Calculated properties

We ran DFT (PBEsol) on HfTi7S8 [P-6m2] and found that its heat of formation is -1.6 eV/atom. We ran SevenNet-0 (machine-learned potential) on manganese iron boride (MnFeB8) [P2/m, No. 10] and found that its heat of formation is -0.3 eV/atom. When the Sc-Zr compound ScZr7 [Immm, No. 71] is calculated with PET-OMAD-S (machine-learned potential), the heat of formation is 0.0 eV/atom. When ordered RuGe0.2Si0.8 [P4/mmm, No. 123] is calculated with PET-OMAD-S (machine-learned potential), the heat of formation is -0.6 eV/atom. We ran PET-MAD-S 1.6 (machine-learned potential) on the Hf-Ga-Al compound HfGaAl [P4/nmm, No. 129] and found that its heat of formation is -0.4 eV/atom. We ran hybrid DFT (HSE06) on CdHgSe2Sn4Te4 [C2, No. 5] (remark: doubtful: it includes the strain energy of another functional's geometry) and found that its heat of formation is -0.3 eV/atom. We ran PET-OMAD-S (machine-learned potential) on Cd2Cl12Ir2KRb [C2, No. 5] and found that its heat of formation is -1.1 eV/atom. We ran hybrid DFT (HSE06) on Ti2TaMo2 [R-3m] (remark: doubtful: it includes the strain energy of another functional's geometry) and found that its heat of formation is -0.1 eV/atom. When Mo2Se3Te [P2/m] is calculated with rev-vdW-DF2, the heat of formation is -0.6 eV/atom. We ran PET-OMAD-S (machine-learned potential) on a sheet of Pt4S3Se3Te2 [Cm] (1 layer) (remark: doubtful: it includes the strain energy of another functional's geometry) and found that its heat of formation is -0.3 eV/atom. When Al2AsN [Cm] is calculated with DFT (r2SCAN), the heat of formation is -0.9 eV/atom. We ran hybrid DFT (HSE06) on Hf3ZrNb2V2N8 [P1] and found that its heat of formation is -1.5 eV/atom. We ran hybrid DFT (HSE06) on Al5As4Ga3P4 [P1, No. 1] and found that its heat of formation is -0.2 eV/atom. When lithium scandium iridium antimonide (LiScIrSb) [F-43m, No. 216] is calculated with vdW-DF3-opt2 (remark: doubtful: it includes the strain energy of another functional's geometry), the heat of formation is -0.8 eV/atom. We ran LAK on tantalum niobium carbide (Ta2Nb2C5) [Cm, No. 8] (remark: doubtful: it includes the strain energy of another functional's geometry) and found that its heat of formation is -0.2 eV/atom. When the Pt-Pd-Cu compound Pt6Pd2Cu [P-6m2, No. 187] is calculated with r2SCAN+SOC, the heat of formation is 0.0 eV/atom. We ran PET-OMAD-S+D3(BJ) (machine-learned potential) on NbRb3Se3Te [Cmc2_1, No. 36] and found that its heat of formation is -0.9 eV/atom. We ran r2SCAN+D3(BJ)-ATM on C2N2Ti3V [Cm, No. 8] (remark: doubtful: it includes the strain energy of another functional's geometry) and found that its heat of formation is -1.4 eV/atom. We ran DFT (LDA) on C2Ge3 [Imm2, No. 44] (remark: doubtful: it includes the strain energy of another functional's geometry) and found that its heat of formation is 0.5 eV/atom. When strontium lanthanum fluoride (Sr2LaF8) [Immm, No. 71] is calculated with PET-MAD-S 1.6 (machine-learned potential), the heat of formation is -4.0 eV/atom. We ran DFT (PBEsol) on barium silver silicide (BaAgSi) [P6_3/mmc, No. 194] and found that its heat of formation is -0.3 eV/atom. When BaCaPbSrTe4 [P2/m, No. 10] is calculated with DFT (PBEsol), the heat of formation is -1.3 eV/atom. We ran DFT (r2SCAN) on the Sc-Ni-Pt-Cu compound Sc6Ni3PtCu6 [P-6, No. 174] and found that its heat of formation is -0.4 eV/atom. We ran DFT (PBEsol) on tantalum cobalt silicide (Ta4CoSi) [P4/mcc, No. 124] and found that its heat of formation is -0.4 eV/atom. We ran r2SCAN+D3(BJ)-ATM on IrPdPtAgO6 [R3] and found that its heat of formation is -0.4 eV/atom. When lead tin selenide (Pb2SnSe3) [C2/m, No. 12] is calculated with hybrid DFT (HSE06), the heat of formation is -0.5 eV/atom. When calcium copper arsenide (CaCu2As2) [P-3m1, No. 164] is calculated with DFT (LDA) (remark: doubtful: it includes the strain energy of another functional's geometry), the heat of formation is -0.4 eV/atom. We ran hybrid DFT (HSE06) on H2HfSe2 [C2/m, No. 12] and found that its heat of formation is -0.9 eV/atom. We ran PBEsol+D3 on rubidium indium bismuth chloride (Rb2InBiCl6) [R3, No. 146] (remark: doubtful: it includes the strain energy of another functional's geometry) and found that its heat of formation is -1.5 eV/atom. When CsAsF4 [C2] is calculated with DFT (r2SCAN), the heat of formation is -2.6 eV/atom. We ran hybrid DFT (HSE06) on barium calcium zinc oxide (BaCaZn4O6) [C2/m, No. 12] and found that its heat of formation is -1.9 eV/atom. When AlGa2InP2Sb2 [P1, No. 1] is calculated with PBEsol+D3(BJ) (remark: doubtful: it includes the strain energy of another functional's geometry), the heat of formation is -0.2 eV/atom.